{"formula": "interface-adjacent O interstitial in the Al2O3/Al0.25Ga0.75N(0001) heterostructure", "case": "5.4 Å into the Al0.25Ga0.75N from interface 2, the N face, (000-1), of Al0.25Ga0.75N against Al2O3, bonded to 2 Al + 2 Ga at charge +2, bonded to 2 Al + 1 N at charge 0", "xc": "HSE06", "remark": "one site in one model; a metastable level; includes a wider rearrangement of the stack; the defect moves or rebonds away from this site; this method missed its lab check; includes rebonding", "Franck–Condon (vertical) charge transition level, +1 → 0, above the Al0.25Ga0.75N valence band edge [eV]": 3.00, "Franck-Condon shift in the final state of the +1 → 0 charge transition [eV]": 1.72, "offset ΔQ of the potential energy minima in the configuration coordinate diagram, +1/0 [amu^½ Å]": 13.4}
{"formula": "hydrogen interstitial defect in amorphous In-Al-Zn oxide of metal composition In:Al:Zn = 3:1:2", "case": "154-atom sample no. 6", "xc": "DD-PBE0 + transition-state theory with r2SCAN prefactors", "remark": "a learned potential made the glass; the activation energy is too high, to judge by measurements on In-Ga-Zn oxides", "Arrhenius activation energy of the defect diffusivity (q = +1, 100–400 °C) [eV]": 0.98, "base-10 logarithm of the diffusivity prefactor D_0 in cm²/s in the +1 charge state, 100–400 °C": -2.1}
{"formula": "monoclinic HfO2", "sg": "P2_1/c, no. 14", "case": "Fe on the Hf site (Fe_Hf)", "xc": "DD-RSH-CAM", "remark": "this charge state isn't settled", "shortest Fe–O separation, defect charge +4 [angstrom]": 1.88, "Δr(Fe) from the lattice site, q = +4 [angstrom]": 0.44, "shortest Fe–O separation, defect charge +2 [angstrom]": 1.88, "Δr(Fe) from the lattice site, q = +2 [angstrom]": 0.42, "shortest Fe–O separation, defect charge 0 [angstrom]": 1.99, "Δr(Fe) from the lattice site, q = 0 [angstrom]": 0.13}
{"formula": "clean (0001) surface of ruthenium", "case": "band of the rock of CH3 bonded to Ru and Si (mixed with the rock of CH3 bonded to Si; the highest in wavenumber of 3 such; one mode per cell) at the reacting site before the step SiMe3* → SiMe2* + Me* (earlier: SiMe3(NMe2) dissociates at its bond to NMe2), 1.0 nm² cell", "xc": "r2SCAN+rVV10", "relative weight of the specified vibration in the band [%]": 48}
{"formula": "Si", "case": "complex of interstitial O and a substitutional N dopant (O_i–N_Si), net spin 1 μB at charge 0 and 0 μB at charge -1", "xc": "DD-r2SCAN + one-dimensional multiphonon theory with HSE06 coupling", "remark": "from an extrapolated curve; other routes probably dominate; such values missed their lab check badly, and real capture can be far faster", "direct multiphonon hole capture cross-section at room temperature, charge state -1 [cm²]": 4.6e-19}
{"formula": "GaSb", "sg": "F-43m, no. 216", "case": "lattice Sb atom given an initial recoil energy, bonded to 4 Ga, 144-atom cell at 0 K, kicked about 3° off [111], 68° from pointing at a bonded neighbour, on a line that passes 2.3 Å from the Ga atom 4.5 Å ahead, one trajectory after a recoil of 11.9 eV", "xc": "r2SCAN molecular dynamics", "number of displaced atoms remaining (interstitial, off-site or antisite)": 2, "number of replacement atoms (excluding antisites)": 1, "final displacement of the primary knock-on atom [angstrom]": 4.5}
{"formula": "gaseous Se(tBu)2", "case": "name: bis(tert-butyl)selenium", "xc": "G0W0@ωB97X-D3(BJ)//ωB97X-D3(BJ)", "negative of the energy of occupied level 7 relative to vacuum, counted from the highest, degenerate levels grouped [eV]": 13.6, "negative of the energy of occupied level 8 relative to vacuum, counted from the highest, degenerate levels grouped [eV]": 13.9, "negative of the energy of occupied level 9 relative to vacuum, counted from the highest, degenerate levels grouped [eV]": 14.8, "negative of the energy of occupied level 10 relative to vacuum, counted from the highest, degenerate levels grouped [eV]": 15.2, "negative of the energy of occupied level 11 relative to vacuum, counted from the highest, degenerate levels grouped [eV]": 15.6, "negative of the energy of occupied level 12 relative to vacuum, counted from the highest, degenerate levels grouped [eV]": 17.5}
{"formula": "reaction 3 Rh(Me-amd)(CO)2(g) + 2 Si2H6(g) → Rh3Si4(s) + 3 CH3NCCH2(g) + 3 HCN(g) + 6 CO(g) + 21/2 H2(g)", "case": "Me-amd: N,N'-dimethylacetamidinate", "xc": "r2SCAN+rVV10//rev-vdW-DF2", "remark": "this method missed its lab check, putting depositions too far uphill", "reaction energy (electronic) [eV]": 8.99, "free energy of reaction, ΔG_r, at 200 °C and a partial pressure of 1 bar for each gas [eV]": -3.84, "free energy of reaction, ΔG_r, at 300 °C and a partial pressure of 1 bar for each gas [eV]": -6.10, "free energy of reaction, ΔG_r, at 400 °C and a partial pressure of 1 bar for each gas [eV]": -8.37}
{"formula": "α-TeO2", "sg": "P41212", "case": "Be on Te's site", "xc": "HSE06", "remark": "this charge state isn't settled", "shortest Be–O separation, defect charge +2 [angstrom]": 1.53, "Δr(Be) from the lattice site, q = +2 [angstrom]": 1.52, "shortest Be–O separation, defect charge +1 [angstrom]": 1.58, "Δr(Be) from the lattice site, q = +1 [angstrom]": 1.14, "shortest Be–O separation, defect charge -2 [angstrom]": 1.52, "Δr(Be) from the lattice site, q = -2 [angstrom]": 1.11}
{"formula": "rhombohedral Sb2Te3", "case": "interstitial Li (Li_i), in the growth that favours it most, with chemical potentials relative to the elements of -1.66 eV for Li", "xc": "r2SCAN+rVV10 with HSE06 band edges", "remark": "an unsure finite-size correction; a lower state may be missing; not checked against measurements", "E_form at the VBM (q = +1) [eV]": 0.34, "formation energy (E_F = E_g/2) [eV]": 0.55}
{"formula": "clean (110) surface of Ta", "case": "reaction InMe3 → InMe2* + Me* (dissociative adsorption), 1.23 nm² cell", "xc": "r2SCAN+rVV10", "transition-state interatomic distance of the In–C bond broken in the reaction [angstrom]": 2.64, "lower bound on the TS imaginary frequency [1/cm]": 182}
{"formula": "MgAl2O4 spinel", "case": "Li on the Al site (Li_Al)", "xc": "HSE06", "shortest Li–O separation, defect charge -2 [angstrom]": 2.07, "Δr(Li) from the lattice site, q = -2 [angstrom]": 0.02}
{"formula": "amorphous In-Ga-Zn oxide (In:Ga:Zn = 2:2:1)", "case": "O atom (bonded to 2 In and 1 Ga; 3.51 Å from the defect) at interstitial H (charge +1; as a hydroxyl; nearest metals In at 2.7 Å, Zn at 2.9 Å, In at 3.0 Å, Zn at 3.0 Å and In at 3.0 Å)", "xc": "HSE06 on r2SCAN geometries", "remark": "such values missed their lab check; a learned potential made the glass; includes a lasting rearrangement of the glass", "¹⁷O QCC (C_Q) [MHz]": 5.15}
{"formula": "V_O + F near the interface of a-Al2O3 on a-SiO2", "case": "0.5 Å into the amorphous SiO2 from interface 1", "xc": "HSE06", "remark": "one site in one model; not checked against measurements", "E_bind of F (isolated-atom reference, positive = stable against loss of the atom), same charge 0 with and without the atom [eV]": 3.71}
{"formula": "TiSi2", "sg": "Cmcm, no. 63", "case": "P bound to the Ti vacancy", "xc": "RPBE on rescaled r2SCAN geometries", "remark": "not checked against measurements; the lowest interstitial has a host atom off its site, which may take a high barrier to reach; in the undisturbed crystal it would dissolve less, bind to vacancies more strongly and perhaps move faster", "log10 of the vacancy-to-host-atom ratio at which half of the phosphorus is trapped at 100 °C": -37.6, "log10 of the vacancy-to-host-atom ratio at which half of the phosphorus is trapped at 400 °C": -20.8, "log10 of the vacancy-to-host-atom ratio at which half of the phosphorus is trapped at 800 °C": -13.0}
{"formula": "Rh(111) surface step HCHO(a) → CH2(a) + O(a) (1.9 MeCp/nm² preadsorbed)", "case": "1.57 nm² cell", "xc": "harmonic transition-state theory on optB88-vdW//rev-vdW-DF2", "remark": "the same calculation in rev-vdW-DF2 missed its lab check on clean surfaces' barriers; any barrier to entering the layer is left out", "log10(reaction probability per collision from the gas) at 300 °C, site blocking by the layer ignored": -3.4}